{"compound": "La3Fe2B2N3", "space_group": "I4/mmm", "system": "(100) surface, 3.6 Å film", "method": "PBEsol+SOC", "total magnetic moment per atom [μB per atom]": 0.5}
{"compound": "CrCoP", "space_group": "Pnma", "method": "DFT-PBEsol", "total magnetic moment per atom [μB per atom]": 0.4}
{"compound": "La₃Cu₂Sn₂", "space_group": "Immm", "system": "(100) face, 4.4 Å film", "method": "DFT-HSE06", "total magnetic moment per atom [μB per atom]": 0.1}
{"compound": "NpPd₂Si₂", "space_group": "I4/mmm", "system": "(100) face, 4.0 Å film", "method": "DFT (LDA)", "remark": "not the ground state", "total magnetic moment per atom [μB per atom]": 0.8}
{"compound": "RbFeMo2O8", "space_group": "P-3", "method": "PBEsol+SOC", "remark": "not the ground state", "total magnetic moment per atom [μB per atom]": 0.4}
{"compound": "SrV₃O₈", "space_group": "C2/m", "method": "DFT-r2SCAN", "total magnetic moment per atom [μB per atom]": 0.1}
{"compound": "SrCuMnSe₃", "space_group": "P2₁/m", "method": "DFT-r2SCAN", "total magnetic moment per atom [μB per atom]": 0.7}
{"compound": "KCrO₂", "space_group": "P6₃/mmc", "system": "(112̄0) face, 6.1 Å film", "method": "DFT-HSE06", "remark": "not the ground state", "total magnetic moment per atom [μB per atom]": 0.8}